First-principles data

| crystal | space group | theory | average distance between Se and its 5 nearest neighbours [Å] |
|---|---|---|---|
| Na2Cd3Se2S2 | Cmm2 | GGA-PBEsol | 2.719 |